| Crystal | Symmetry | Theory | Interband ε2 (0.5 eV) | Interband ε2 (0.75 eV) | Interband ε2 (1 eV) | Interband ε2 (1.25 eV) | Interband ε2 (1.5 eV) | Interband ε2 (2 eV) |
|---|---|---|---|---|---|---|---|---|
| MnIrPtAl | I-4m2 | r2SCAN | 4.9 | 9.8 | 44 | 55 | 29 | 33 |